DFT results

At the MACE-MPA-0 (machine-learned potential) level, Au<sub>3</sub>TaS<sub>2</sub>Te<sub>2</sub> (space group Cmm2, No. 35) ((010) biaxial strain, ε = -1.6%) shows a strain energy of 1.791 meV/atom and a half-trace of the in-plane stress tensor (compression negative) of -0.662 GPa. According to CHGNet 0.3.0 (machine-learned potential), BaCoSO (space group Cmcm, No. 63) (uniaxial [010] strain of +2.25%, laterally clamped) has a strain energy of 1.290 meV/atom and a tension-positive uniaxial stress of 0.923 GPa. According to GFN1-xTB (tight binding), VN (space group P6<sub>3</sub>/mmc, No. 194) ((0001) biaxial strain, ε = +1%) has a strain energy of 3.124 meV/atom and a half-trace of the in-plane stress tensor (compression negative) of 3.216 GPa. According to GGA-PBEsol, InGa3Al2As6 (space group P3m1) (+1% biaxial strain in the (11-20) plane, other dimensions held) has a strain energy of 2.234 meV/atom and a half-trace of the in-plane stress tensor (compression negative) of 1.582 GPa. According to GGA-PBEsol, phenacite-type Ge<sub>3</sub>N<sub>4</sub> ((0001) biaxial strain, ε = +2.4%) (remark: doubtful) has a strain energy of 17.06 meV/atom. At the PET-MAD-S 1.6 (machine-learned potential) level, Ni<sub>2</sub>AgSn (space group Fm-3m, No. 225) (uniaxial [111] strain of +3%, laterally clamped) shows a strain energy of 7.613 meV/atom and a tension-positive uniaxial stress of 5.264 GPa. According to r2SCAN meta-GGA, 19H-SiC (space group P3m1) (+2% biaxial strain in the (10-10) plane) has a strain energy of 14.22 meV/atom and a half-trace of the in-plane stress tensor (compression negative) of 10.76 GPa. According to SevenNet-l3i5 (machine-learned potential), Hf<sub>2</sub>ZrTiO<sub>8</sub> (space group P-42m, No. 111) (-4.5% biaxial strain in (001), no Poisson relaxation) has a strain energy of 74.59 meV/atom and a half-trace of the in-plane stress tensor (compression negative) of -26.00 GPa. According to rev-vdW-DF2, Ge<sub>2</sub>SbGaTe<sub>5</sub> (space group P3m1, No. 156) (+1% biaxial strain in (0001), no Poisson relaxation) has a strain energy of 1.574 meV/atom and a half-trace of the in-plane stress tensor (compression negative) of 0.958 GPa. According to AM05, ZrTiO<sub>4</sub> (space group I-4m2, No. 119) (+4.5% biaxial strain in (001), no Poisson relaxation) has a strain energy of 63.75 meV/atom and a half-trace of the in-plane stress tensor (compression negative) of 15.64 GPa. According to GGA-PBE, BeZnSeTe (space group P3m1, No. 156) ((0001) biaxial strain, ε = +0.75%) has a strain energy of 0.950 meV/atom and a half-trace of the in-plane stress tensor (compression negative) of 0.932 GPa. At the PBE+D3(BJ) level, LiAgSe (space group P4/nmm, No. 129) ((001) biaxial strain, ε = +1%) shows a strain energy of 1.229 meV/atom and a half-trace of the in-plane stress tensor (compression negative) of 0.898 GPa.